{"formula": "Ga3PAs2", "sg": "Cm, #8", "xc": "rev-vdW-DF2", "CBM effective mass [m_e]": 0.03}
{"formula": "YScBi2O6", "sg": "R3, #146", "xc": "PBEsol", "CBM effective mass [m_e]": 1.21}
{"formula": "WMoS4", "sg": "P-6m2, #187", "case": "+2.4% biaxial strain parallel to (0001)", "xc": "LDA (VWN)", "CBM effective mass [m_e]": 0.61}
{"formula": "InGaTe3", "sg": "Cm, #8", "xc": "PBE", "remark": "doubtful: the gap is so narrow that the bands may be inverted", "CBM effective mass [m_e]": 0.45}